PdNi (C2/m, no. 12) by DFT (LDA) => electronic density of states near the Fermi level (within about 0.2 eV) 1.635 states/eV per atom, spin polarization near E_F -72.23 %, largest local magnetic moment (spin contribution) 0.769 μ_B
In2GeSiO7 (C2/m, no. 12), C2/m ordering, 100% unlike pairs by MS2 (remark: doubtful: it includes the strain energy of another functional's geometry) => energy relative to the ordered Cm structure 0.458 meV atom⁻¹
SnGe (P63mc, no. 186), uniaxial [11-20] strain of +0.8% by DFT-PBE => lattice parameter along the a axis 4.388 angstrom, cell parameter along the c axis 7.186 angstrom, ρ_calc 5.275 g/cm^3, average nearest-neighbor distance ⟨d_NN⟩ 2.688 angstrom, shortest Ge nearest-neighbour distance 2.688 angstrom, longest Ge–neighbour distance in the first coordination sphere 2.702 angstrom
TaW6Mo (R-3m, no. 166), [0001], [1-100] shear strain component = +6.75% by LAK => electronic density of states near the Fermi level (within about 0.2 eV) 0.343 states/eV per atom, strain energy E_s 34.87 meV atom⁻¹, shearing stress 9.915 GPa
V3O7F (Cmmm, no. 65) by DFT (r2SCAN) => net magnetic moment μ 0.0 μ_B/atom
Ag2Bi (P6/mmm) by DFT-PBE (remark: without LO-TO splitting) => highest Γ-point phonon frequency 120 cm⁻¹
LaZnSbS (P4/nmm, no. 129) by SevenNet-l3i5 (machine-learned potential) (remark: doubtful: it relaxed to a cell whose proportions differ from the given one's by over 8%) => B_0 53 GPa
InAg3O2 (Cmce, no. 64), -1.5% biaxial (100) strain at constant perpendicular cell length by DFT-PBEsol => electronic density of states near the Fermi level (within about 0.4 eV) 0.133 states/eV per atom
AlTaO4 (P2/c, no. 13) by DFT (r2SCAN) => calculated bandgap energy 4.1 eV
LaYO3 (P3m1, no. 156), biaxially strained by -1.5% in the (10-10) plane by DFT (r2SCAN) => volume per atom 15 Å3/atom
Cr2MnSb3 (P-3m1, no. 164) by DFT (LDA) (remark: doubtful) => calculated bandgap energy 0.0 eV
Pd2TeSeS2, 2D form, strained -1% along both in-plane axes by DFT-PBEsol (remark: doubtful) => electron affinity (EA) 4.0 eV
Zn2SSe (P3m1, no. 156), biaxially strained by -3% in the (0001) plane by Stillinger-Weber (force field) => strain energy E_s 18.61 meV atom⁻¹, half-trace of the in-plane stress tensor (compression negative) -5.194 GPa
MgI2 (R-3m, no. 166), biaxially strained by -0.8% in the (0001) plane by HSE06@PBE => calculated smallest valence-to-conduction band gap at the same k-point 4.626 eV
BaH2GeO4 (I-42d, no. 122), at a pressure of 6 GPa by CHGNet 0.3.0 (machine-learned potential) => volume per atom 12 Å3/atom
HfCrN2 (P3m1), on the lattice of HfWN2 by DFT (r2SCAN) => calculated bandgap energy 0.0 eV